ωB97M-V//ωB97X-D3(BJ) run on the reactant complex of the gas-phase abstraction Ir(MeCp)(chd) + Cl → Ir(cyclo[CH2CHCHCHCHCH])(MeCp) + HCl, doublet; chd: 1,3-cyclohexadiene (remark: not checked against measurements) finished: enthalpy at 298 K relative to the separated reactants = -156.8 kJ/mol